Computed values

Crystal & Space group & Functional & Share of the lattice thermal conductivity that is tunnelling between modes at 300 K by the Boltzmann equation in r2SCAN [%] & Ratio of the best direction's lattice thermal conductivity to the worst's at 300 K by the Boltzmann equation in r2SCAN & Lattice thermal conductivity in its worst direction at 300 K by the Boltzmann equation in r2SCAN [W/(m K)] & Mean width of the phonons, as a share of their frequency, at 300 K by the Boltzmann equation in r2SCAN [%] & Mean lattice thermal conductivity at 300 K by the Boltzmann equation in r2SCAN [W/(m K)] & experimental value \\
\hline
anorpiment (As2S3) & P-1, triclinic & Boltzmann equation in r2SCAN+rVV10 & 8.57 & 3.03 & 0.67 & 1.59 & 1.45 & As2S3 (amorphous): thermal conductivity = 0.167 W/(m K) (313 K) \\
chalcopyrite LiAlTe2 & - & Boltzmann equation in r2SCAN+rVV10 & 1.51 & 1.35 & 5.65 & 1.03 & 6.30 & - \\